DFT results

V4SiC2 [Cmcm]
functional: DFT-r2SCAN
density: 5.59 g/cm^3
formation energy with respect to competing phases: 54 meV per atom
cohesive energy E$_c$: 6.12 eV/atom
electronic density of states at the Fermi level N(E$_F$): 0.53 per eV per atom

Ba12La8Ti8Nb7SbO60 [P3m1]
functional: DFT-r2SCAN
density: 6.27 g/cm^3
formation energy with respect to competing phases: 31 meV per atom
cohesive energy E$_c$: 6.57 eV/atom

Al$_2$CTe [I$\bar{4}$2d]
functional: DFT-HSE06
magnetization M: 0.00 μ_B/atom

VNa$_3$O$_3$S [R3c]
functional: DFT-r2SCAN
density: 2.62 g/cm^3
formation energy with respect to competing phases: -7 meV per atom
cohesive energy E$_c$: 4.52 eV/atom

Ba5 Bi1 Ir4 O18 [P1, triclinic]
functional: r2SCANh
calculated min. direct gap: 1.65 eV
density: 7.41 g/cm^3
formation energy with respect to competing phases: 28 meV per atom

Zr$_2$SeS$_2$ [Fddd], (111) face
functional: DFT-r2SCAN
surface energy γ: 0.65 J m-2

Zn$_2$SiO$_4$ [Pbca]
functional: DFT-HSE06
calculated band-gap energy: 4.61 eV
lab value: Zn2SiO4 (willemite, R-3): band gap = 5.4 eV

Bi$_2$OS$_2$ [P4/nmm], K$_\text{i}$
functional: the study of a defect (r2SCAN+rVV10, against HSE06's band edges)
defect formation energy E$_f$ (E$_F$ at midgap, most favorable chemical potentials): 3.18 eV
formation energy of the interstitial with the Fermi level at midgap, referenced to the pure element: 0.92 eV

MnGe$_2$Se$_4$ [Ama2]
functional: DFT-r2SCAN
density: 4.85 g/cm^3
formation energy with respect to competing phases: 135 meV per atom
cohesive energy E$_c$: 3.35 eV/atom

potassium lithium gallium arsenide (K$_2$LiGaAs$_2$) [Cmce]
functional: G0W0@r2SCAN (with r2SCAN's spin-orbit coupling added)
calculated minimum direct band gap (G0W0+SOC): 1.90 eV
lowest direct bandgap relative to the fundamental bandgap (one-shot GW with spin-orbit interaction): 0.03 eV

zirconium tin oxide (ZrSnO$_3$) [Amm2], (011) face
functional: r2SCAN+rVV10
remark: perhaps lowered by a distortion
surface energy γ: 0.78 J m-2

Fe5Ga3Ge2 [Cmcm]
functional: DFT-r2SCAN
lowest antisite pair formation energy: 0.03 eV

Sc$_4$Sb$_3$Se [Cmmm], (201) face
functional: DFT-r2SCAN
remark: on (201), next to Sb and Sc
r2SCAN E$_{act}$ for H$_2$_ads dissociation: 1.59 eV
r2SCAN E$_{act}$ for surface dissociation of H$_2$ (gas-phase initial state): 1.389 eV
energy of the H$_2$ dissociation transition state with the r2SCAN functional: 1.39 eV

intermetallic Nb$_5$W$_2$ [I4/mmm]
functional: DFT-r2SCAN
mean E$_{vac}$ for a set of vacancies: 3.19 eV

ruthenium iridium telluride (RuIr$_2$Te$_6$) [C2/m]
functional: DFT-r2SCAN
bulk elastic modulus: 96 GPa

cadmium ruthenium oxide (Cd$_2$Ru$_3$O$_8$) [C2/m]
functional: DFT-r2SCAN
magnetization M: 0.00 μ_B/atom

Pb31MnSe32 [Pm-3m]
functional: r2SCAN+rVV10
shear modulus of elasticity: 30 GPa
elastic modulus (E): 77 GPa

silver bismuth selenide (Ag$_3$BiSe$_4$) [C2/m], (20$\bar{1}$) face
functional: r2SCAN+rVV10
surface energy γ: 0.59 J m-2

Pb2HfTiO6 [I4mm]
functional: DD-r2SCANH with spin-orbit coupling
calculated band-gap energy: 3.57 eV

intermetallic Sc$_5$Co$_2$In$_4$ [Pbam]
functional: DFT-r2SCAN
largest atomic magnetic moment: 1.03 μ_B
μ_0M_s: 0.00 T
abs((N_↑ − N_↓)/(N_↑ + N_↓)) at E$_F$: 0.00 %
FM stabilisation energy against the most favourable competing order: -10 meV per magnetic atom

tetragonal TlSe [I4/mcm]
functional: r2SCAN+rVV10, for its lowest face
surface energy: 0.33 J m-2
ionization potential of the surface: 4.51 eV

intermetallic ScTiNi$_2$Sn$_2$ [R3m]
functional: DFT-r2SCAN
cell volume per atom: 18.2 Å3/atom

indium tin selenide (In$_4$SnSe$_8$) [R3m]
functional: r2SCAN+rVV10
enthalpy of formation: -0.61 eV/atom

Ti8ON4 [P-4m2]
functional: RPBE
DFT (RPBE) adsorption energy for H*: -0.73 eV

indium niobium sulfide (InNbS$_2$) [P$\bar{6}$m2]
functional: r2SCAN+rVV10, with faces that a learned potential relaxed and DFT didn't
E$_{form}$ of a 5 nm particle from MLFF-relaxed slabs not re-relaxed in DFT: -0.913 eV/atom

hafnium zirconium silicide (Hf$_2$ZrSi$_2$) [Pmc2$_1$], slab: large
functional: DFT-r2SCAN
DFT-r2SCAN adsorption energy of atomic fluorine: -2.969 eV

FeGeSi$_{30}$ [P1], (110) face, spin polarization neglected
functional: DFT-r2SCAN
remark: may be polar
surface energy γ: 1.49 J m-2

MgC$_{20}$N$_2$F$_{28}$ [P$\bar{1}$]
functional: r2SCAN+rVV10
bulk elastic modulus: 15 GPa

Mn2VO5 [Pnma]
functional: r2SCAN+rVV10
remark: the magnetic order is undecided
largest atomic magnetic moment: 4.01 μ_B
μ_0M_s: 0.12 T
FM stabilisation energy against the most favourable competing order: -27 meV per magnetic atom

gallium aluminum phosphide (GaAl$_2$P$_3$) [Cc], Mg$_\text{Ga}$
functional: the study of a defect (r2SCAN, against HSE06's band edges)
defect formation energy E$_f$ (E$_F$ at midgap, most favorable chemical potentials): 0.62 eV
ΔH$_f$ of the defect at E$_F$ = E$_{VBM}$ + E$_g$/2 on its energetically preferred site, in its most favorable growth limit: 0.62 eV

copper mercury aluminum sulfide (Cu$_2$HgAlS$_4$) [I$\bar{4}$2m]
functional: r2SCAN+rVV10
magnetization M: 0.00 μ_B/atom

intermetallic Ta$_4$Nb$_2$W$_3$ [P$\bar{3}$m1]
functional: DFT-r2SCAN
cell volume per atom: 17.2 Å3/atom